Simulation summary

GGA-PBEsol gives a substitutional Bi impurity at the Ge site in SnPtGe (space group F-43m, no. 216) (1 out of 8) a substitution energy E_sub of 0.74 eV.
DFT-LDA gives CsRh2As2 (space group I4/mmm, no. 139) (remark: doubtful: it includes the strain energy of another functional's geometry) a heat of formation of -0.63 eV/atom.
HSE predicts that a substitutional Ca impurity at the Mg site (4-fold site) in Mg3Nb6O11 (space group P-3m1, no. 164) (1 out of 6) (remark: doubtful: it includes the strain energy of another functional's geometry) has a substitution energy E_sub of -0.26 eV.
SevenNet-0 (machine-learned potential) predicts that Sc3InSi4O14 (space group R-3m, no. 166) has an incompressibility of 242 GPa.
r²SCAN predicts that a substitutional P impurity at the Se site (site 1 of 2) in Zr6C2NSe3 (space group C2/m, no. 12) (1 out of 9) has a unit-cell parameter a of 6.053 angstrom, a lattice parameter b of 10.46 angstrom, a c lattice constant of 6.537 angstrom, an average nearest-neighbor distance at the 6-coordinate dopant site of 2.724 angstrom and a relative change in mean atomic volume of -0.658 %.
PBEsol+DMFT predicts that δ-Al3Ni2 (space group P-3m1) has a theoretical energy band gap of 0.00 eV.
GGA-PBEsol predicts that a substitutional Te impurity at the Sb site in Y4As3Sb (space group Cmmm, no. 65) (1 out of 4) has an electronic density of states near the Fermi level (within about 0.4 eV) of 0.150 states/eV per atom.
GGA-PBEsol gives a slab model of the (001) surface of RaCrS2 (~9 Å thick, indexed on the ordered crystal's axes, outermost S replaced by O) (remark: doubtful) a largest local spin magnetic moment μ_spin of 2.561 μB.
SevenNet-l3i5 (machine-learned potential) gives neutral antisite Mg on the Zn sublattice (site 5 of 6) in MgZn6O7 (space group R3m, no. 160) (42 atoms per supercell, pure elements as reference) an E_f of -2.38 eV.
GGA-PBEsol gives the (110) surface of ScAgZnAl (space group F-43m) (6.8 Å film) an electronic density of states near the Fermi level (within about 0.2 eV) of 0.638 states/eV per atom.
r²SCAN+rVV10 gives Ge substituting for As (next to 1 Ga and 3 In) in In5GaN4As2 (space group P1) (1 in 4) an electronic density of states near the Fermi level (within about 0.4 eV) of 0.067 states/eV per atom.
GGA-PBEsol predicts that neutral antisite La on the Cu sublattice in La3Cu (space group Imm2, no. 44) (36 atoms per supercell) has an average outward breathing displacement of the defect's nearest neighbours of 0.212 angstrom and a largest displacement of a host atom of 0.264 angstrom.
PET-MAD-S 1.6 (machine-learned potential) predicts that a substitutional Si impurity at the Ge site in ZrCuGe (space group I4/mmm, no. 139) (1 out of 10) has a substitution energy E_sub of -0.14 eV.
HSE predicts that ZnHg3Se4 (space group Cm, no. 8) has a theoretical energy band gap of 0.34 eV.
PBE0 gives Ca4SnGeTe6 (space group C2/m, no. 12) a theoretical energy band gap of 2.15 eV.
r²SCAN+D3(BJ)-ATM predicts that C substituting for N (next to 2 Ge) in Y2ZnGeN4 (space group Pm) (1 in 16) has a net magnetic moment of the simulation cell (spin only) of 1 μB and a largest local spin magnetic moment μ_spin of 0.537 μB.